First-principles data

formula, symmetry, case, experimental value, method, result
Ti5Ta3Al2B4C4, P6_3/mmc, -, -, r2SCAN, K_0 223 GPa
Be2SiC2, P4_2/nmc, (203) facet, -, r2SCAN, surface energy 1.8 J m-2
Th3Ta2N7, I4/mmm, -, -, r2SCAN, net magnetic moment μ 0.0 μB per atom
KFeSi4O10, P2_12_12, -, -, r2SCAN+U, ΔH_f -2.8 eV per atom
ZrPt8Be4, I4/mmm, -, -, r2SCAN, net magnetic moment μ 0.0 μB per atom
ZnGeN2, Pmc21, -, -, r2SCAN, ΔH_f -0.3 eV per atom
Ca2Ga2O5, Ima2, (211) facet, -, r2SCAN, surface energy 1.4 J m-2
CaO2, Pa-3, -, "CaO2 (C11, I4/mmm): formation enthalpy -2.255 eV/atom (298.15 K)", r2SCAN, ΔH_f -2.1 eV per atom